Simulation summary

rev-vdW-DF2 gives the CH2OH adsorbate on an ε-TaN(10-11) slab with N termination a shortest C-Ta distance (adsorbate C, surface Ta) of 2.34 Å, a shortest O-Ta distance (adsorbate O, surface Ta) of 2.15 Å, a C–H bond length in the adsorbate of 1.09 Å, a C–O bond length in the adsorbate of 1.49 Å and an O–H bond length in the adsorbate of 0.98 Å.